ordered Cd0.75Hg0.25S in Amm2, no. 38, (010) biaxial strain, ε = +1.5%
functional: mBJ
median photon energy of the optical transitions: 6.776 eV

RbAgSiCl6 in P312, at 1 GPa
functional: r2SCAN meta-GGA
median photon energy of the optical transitions: 10.01 eV

CuNbO3 in P2_1/c, no. 14, (100) biaxial strain, ε = +0.8%
functional: r2SCAN meta-GGA
median photon energy of the optical transitions: 3.274 eV
strain energy: 0.541 meV per atom
mean biaxial stress (tension positive): 1.129 GPa

La2S2Te in I4/mmm, no. 139
functional: r2SCAN meta-GGA
median photon energy of the optical transitions: 4.462 eV

CsCaSbCl6 in P312, no. 149, (0001) biaxial strain, ε_∥ = +1%, ε_⊥ = 0
functional: GGA-PBEsol
median photon energy of the optical transitions: 7.096 eV
strain energy: 0.327 meV per atom
mean biaxial stress (tension positive): 0.391 GPa

silane in C2/c, no. 15
functional: HSE06+BSE
median photon energy of the optical transitions: 6.989 eV

Zr2HfS2Se4 in P3m1, -0.75% biaxial strain in the (0001) plane
functional: rev-vdW-DF2
median photon energy of the optical transitions: 2.356 eV
strain energy: 1.311 meV per atom
mean biaxial stress (tension positive): -1.094 GPa

Sr2GeS3 in C2/c
functional: r2SCAN meta-GGA
median photon energy of the optical transitions: 5.147 eV

Ag2CdGeS4 in Pmn2_1, no. 31
functional: r2SCAN meta-GGA
median photon energy of the optical transitions: 5.727 eV

BeCd3Se2Te2 in Pmm2, on the lattice of BeHg3Se2Te2
functional: AM05
median photon energy of the optical transitions: 4.482 eV

LuBiC3N6 in R3, no. 146
functional: LAK
median photon energy of the optical transitions: 6.074 eV

SiCl3 in R-3, no. 148, under an applied pressure of 1.5 GPa
functional: HSE06+BSE
median photon energy of the optical transitions: 9.241 eV